t-phase ZrO₂ (P42/nmc) with 9.38% Ni (cation-site basis) and 4.69% compensating O vacancies (O-site basis), σ = 0, single SQS configuration, Zr₂₉Ni₃O₆₁ by DFT (r2SCAN) (remark: not checked against measurements) => pseudocubic short-axis length 5.080 Å, intermediate-length cell edge in the pseudocubic setting 5.118 Å, longest edge of the pseudocubic cell 5.132 Å
N_O+H near the a-SiO₂/a-InGaZnO₄ interface (model 2), 1.8 angstroms inside the SiO₂ (amorphous) from interface 1 by hybrid DFT (HSE06) (remark: one site in one model; not checked against measurements) => H dissociation energy to interstitial H 5.0 Å into a-SiO₂, E_F at mid-gap of a-InGaZnO₄ 1.73 eV, binding energy (positive if bound) relative to interstitial H 5.0 Å into the amorphous SiO₂, Fermi level at the CBM of amorphous InGaZnO₄ 3.04 eV
ionizing electron–In(NH₂)₃ collision in the gas phase that yields the In(NH₂)₂ cation, a neutral NH₂ fragment and 2 free electrons by B2GP-PLYP-D3(BJ)//ωB97X-D3(BJ) (remark: not checked against measurements) => reaction threshold energy from thermochemistry at 0 K 9.66 eV
Zr₄Al₃ (space group P6/mmm), substitutional C (C_Zr) in the off-centre configuration, Zr 2e site by r²SCAN + defect scattering theory (remark: not checked against measurements; a host atom left its site as it relaxed) => orientationally averaged specific residual resistivity (dilute limit) 47.9 μΩ cm per at.%, a-axis residual resistivity per atomic percent in the dilute limit 60.6 μΩ cm per at.%, c-axis residual resistivity per atomic percent in the dilute limit 22.4 μΩ cm per at.%